crystal  space group  method  result
C15H17N3O  P-1, no. 2  r2SCAN+rVV10  elastic constant C24 -0.2 GPa; elastic constant C25 1.2 GPa; elastic constant C26 -3.1 GPa; elastic constant C34 0.0 GPa; elastic constant C35 -1.6 GPa; elastic constant C36 0.9 GPa
SmFeGe2O7  P2_1/c, no. 14  r2SCAN+U  Sm 5d orbital occupancy per atom 1.1; centre of gravity of the occupied Sm 5d states with respect to the top of the valence band -2.89 eV; Fe 3d orbital occupancy per atom 5.6; centre of gravity of the occupied Fe 3d states with respect to the top of the valence band -5.46 eV; Ge 4s orbital occupancy per atom 0.5; centre of gravity of the occupied Ge 4s states with respect to the top of the valence band -7.23 eV
Lu6Si4O17  P2/c, no. 13  r²SCAN  Bader partial charge averaged over Lu sites 2.25 e; Bader partial charge averaged over Si sites 3.32 e; Bader partial charge averaged over O sites -1.58 e
Sr2ScAlO5  Cmc2_1, no. 36  r²SCAN  ⟨V_Bader⟩(Sr) 16.0 Å^3; ⟨V_Bader⟩(Sc) 8.6 Å^3; ⟨V_Bader⟩(Al) 3.7 Å^3; ⟨V_Bader⟩(O) 15.4 Å^3
CaZnP2O7  P2_1/c, no. 14  r²SCAN  electron effective mass m* 0.53 m_e
LaTeF  P4/nmm, no. 129  r²SCAN  shortest La–F distance 2.63 Å; shortest La–Te distance 3.28 Å
YMg3Ag2  P63/mmc  r²SCAN  Bader partial charge averaged over Y sites 1.56 e; Bader partial charge averaged over Mg sites 1.31 e; Bader partial charge averaged over Ag sites -2.74 e
Tl2PdF8  C2/m  r²SCAN  Bader partial charge averaged over Tl sites 1.96 e; Bader partial charge averaged over Pd sites 1.41 e; Bader partial charge averaged over F sites -0.67 e
MnIrTe4  P2/m, no. 10  HSE  theoretical band gap 0.00 eV
C18H4Cl4N4S4  P-1, no. 2  r2SCAN+rVV10  S 3p orbital occupancy per atom 3.7; centre of gravity of the occupied S 3p states with respect to the top of the valence band -4.69 eV; Cl 3p orbital occupancy per atom 5.0; centre of gravity of the occupied Cl 3p states with respect to the top of the valence band -4.41 eV
KBiHgF6  P-31c, no. 163  r²SCAN  electron effective mass m* 6.20 m_e
C12H12N2O4  P-1  r2SCAN+rVV10 shifted to the HSE06 gap  static refractive index n(0) 1.74; ε∞ 3.04; optical constant n at 589 nm 1.78; optical birefringence (λ → ∞) 0.334; Δn at 589 nm 0.377; Abbe number 24
YbMn2Sb2  P-3m1, no. 164  r2SCAN+rVV10  Yb 5d orbital occupancy per atom 1.8; Yb 4f orbital occupancy per atom 13.8; barycentre of the filled part of the Yb 4f band referenced to the Fermi energy -0.30 eV; Mn 3d orbital occupancy per atom 5.5; barycentre of the filled part of the Mn 3d band referenced to the Fermi energy -3.99 eV; Sb 5s orbital occupancy per atom 1.5
CeS2  P2_1/c, no. 14  r²SCAN  local magnetic moment on Ce 0.97 μB
Sr2SnGeSe4  P2/m, no. 10  r2SCAN+rVV10  Sn 5s orbital occupancy per atom 1.9; centre of gravity of the occupied Sn 5s states with respect to the top of the valence band -5.21 eV; Sn 5p orbital occupancy per atom 1.7; Ge 4s orbital occupancy per atom 2.0; centre of gravity of the occupied Ge 4s states with respect to the top of the valence band -6.92 eV; Ge 4p orbital occupancy per atom 1.7
MgAu2F12  C2/c, no. 15  r²SCAN  hole effective mass at 6° from the normal to the bc plane 4.2 m_e; hole eff. mass (6° from c) 8.3 m_e; b-axis hole mass mh,b 22 m_e